Ta2W5 (R-3m), (0001) surface, 12.9 Å film; DFT-HSE06 (remark: doubtful: it includes the strain energy of another functional's geometry); surface energy per unit area: 3.85 J/m2
monoclinic ordered HfSe1.4Te0.6 (Cm), neutral Te-site vacancy (V_{Te}) (site 1 of 3), 30-atom supercell, referenced to the pure elements; PET-OMAD-S+D3(BJ) (machine-learned potential); energy of formation: 2.92 eV
(100) orthorhombic Ba2CdBi2 surface (Cmc21), slab thickness = 7.5 Å; DFT-HSE06; computed direct band gap: 0.708 eV
tetragonal TiIrO4 (I41md); DFT-r2SCAN (remark: doubtful: the average over energy may be far from the value at the Fermi level itself, and can even change the other way); electronic DOS in a window of about ±0.4 eV centered on the Fermi energy: 0.412 states/eV per atom
Nb3Ru4Ga (R-3m), neutral Nb-on-Ga antisite, 32-atom cell; DFT-r2SCAN (remark: doubtful: the result may have an error that comes from the set-up or the analysis); avg. 1NN radial relaxation around the defect (+ outward, − inward): 0.006 Å
TaNbMoP3 (Cm), (010) surface, 9.8 Å film; r²SCAN+SOC (remark: doubtful: it includes the strain energy of another functional's geometry); surface energy per unit area: 2.54 J/m2
hexagonal CaAl2Si2 (P63/mmc), neutral interstitial Al (Al_{i}), 30 atoms per supercell; r²SCAN+rVV10; electronic DOS in a window of about ±0.4 eV centered on the Fermi energy: 0.192 states/eV per atom
orthorhombic SrCaNH (Imma); vdW-DF3-opt2; electron effective mass m*: 0.64 m_0
CuPt-ordered In0.5Ga0.5Sb (R3m); DFT (LDA); electronic DOS in a window of about ±0.2 eV centered on the Fermi energy: 0.036 states/eV per atom
rhombohedral Cd2AlBiO6 (R3), neutral Cd-site vacancy (V_{Cd}) (site 1 of 2), 40 atoms per supercell; r²SCAN0 (remark: doubtful: the k-mesh, or the interpolation on it, may be too coarse); computed E_LUMO − E_HOMO: 0.783 eV
(100) orthorhombic ordered Ga0.5Al0.5N surface (Pca21), slab thickness = 8.2 Å; DFT-r2SCAN; ionization energy: 5.83 eV
MnTeMoO6, neutral O-site vacancy (V_{O}) (site 3 of 3) in a sheet, 36 atoms per supercell; HISS; computed largest E_g near the Fermi energy: 2.532 eV; computed E_LUMO − E_HOMO: 2.532 eV; net magnetic moment of the simulation cell (spin only): 20 μ_B; maximum site-projected spin moment: 4.461 μ_B
scheelite ZrGeO4, vanadium atom occupying a Ge lattice site, 1 in every 8 substituted; DFT-PBEsol; net magnetic moment of the simulation cell (spin only): 1 μ_B; maximum site-projected spin moment: 0.749 μ_B
ordered Sc0.5Al0.5N, film with its surfaces parallel to the (001) planes, ≈8-Å-thick layer, film plane {100} in the underlying cubic frame, outermost Sc exchanged for In; HSE12; CBM depth below vacuum: 1.74 eV
orthorhombic Ni5Sn3 (Cmmm); DFT-r2SCAN; cell volume per atom: 14.1 Å³ per atom
monoclinic Pt7PdGe3Si5 (Pm), neutral Pt-site vacancy (V_{Pt}) (next to 4 Ge, 4 Pt and 2 Si), 32 atoms per supercell; DFT-HSE06; electronic DOS in a window of about ±0.4 eV centered on the Fermi energy: 0.206 states/eV per atom
(100) tetragonal MgAg2SiS4 surface (I-42m), slab thickness = 11.0 Å; DFT-HSE06; ionization energy: 6.96 eV
Ni2CuIn2 (P-3m1), (10-10) surface, 3.6 Å film; DFT-r2SCAN; surface energy per unit area: 1.50 J/m2
Sn2InSbTe5 (P21); rVV10; cell volume per atom: 34.5 Å³ per atom
KCuS (Pnma), (001) surface, 9.3 Å film; PBEsol+D3; ionization energy: 3.48 eV
(010) orthorhombic Sc3CoAg2 surface (Cmmm), slab thickness = 6.8 Å; HSE12s (remark: doubtful); electronic DOS in a window of about ±0.2 eV centered on the Fermi energy: 0.598 states/eV per atom
tetragonal KGaTe2 (I-42d); DFT-r2SCAN; formation energy: -0.81 eV atom⁻¹
β-WO3 (Pbcn), Ru atom occupying a W lattice site (Ru_{W}), 1 in every 8 substituted; DFT-r2SCAN (remark: doubtful); maximum site-projected spin moment: 0.895 μ_B
Zn3Se2Te (Cc); DFT-r2SCAN; formation energy: -0.74 eV atom⁻¹